Simulation summary

- MgScInTe3 in Cmcm: r2SCAN+rVV10 gap slope with pressure -107 meV/GPa, calculated gap slope with log volume 2.99 eV, calculated least direct gap slope with log volume 2.02 eV, hydrostatic bulk modulus 28.0 GPa
- ordered Mg0.4Cd0.2Zn0.4Se in Imm2: r2SCAN+rVV10 gap slope with pressure 56.0 meV/GPa, calculated gap slope with log volume -3.22 eV, calculated least direct gap slope with log volume -3.28 eV, hydrostatic bulk modulus 57.5 GPa
- Y2ZnRhO6 in P21/c: r2SCAN gap slope with pressure -5.1 meV/GPa, calculated gap slope with log volume 0.92 eV, calculated least direct gap slope with log volume 0.91 eV, log moment slope with log volume 0.47, hydrostatic bulk modulus 181 GPa
- SrCu3O4 in Pm-3n: r2SCAN gap slope with pressure -2.7 meV/GPa, calculated gap slope with log volume 0.42 eV, calculated least direct gap slope with log volume 0.02 eV, log moment slope with log volume 0.21, hydrostatic bulk modulus 155 GPa
- RbPdVS4 in I4/mcm: r2SCAN+rVV10 gap slope with pressure -50.3 meV/GPa, calculated gap slope with log volume 0.92 eV, calculated least direct gap slope with log volume 0.70 eV, hydrostatic bulk modulus 18.3 GPa
- C4H5F2NO2 in P2_1/c: r2SCAN+rVV10 gap slope with pressure -9.0 meV/GPa, calculated gap slope with log volume 0.15 eV, calculated least direct gap slope with log volume 0.15 eV, hydrostatic bulk modulus 16.1 GPa
- AlWO4 in Cmmm: r2SCAN+U gap slope with pressure -11.3 meV/GPa, calculated gap slope with log volume 2.81 eV, calculated least direct gap slope with log volume 0.90 eV, log moment slope with log volume 1.01, hydrostatic bulk modulus 248 GPa
- CaH4P2O8 in P-1: r2SCAN gap slope with pressure 134 meV/GPa, calculated gap slope with log volume -2.58 eV, calculated least direct gap slope with log volume -2.54 eV, hydrostatic bulk modulus 19.3 GPa